| crystal | symmetry | system | theory | density of states within about 0.2 eV of the Fermi energy [states/eV per atom] |
|---|---|---|---|---|
| orthorhombic V5Pd | Cmmm | -2.25% strain along [001], no Poisson relaxation | MS-B86bl | 0.871 |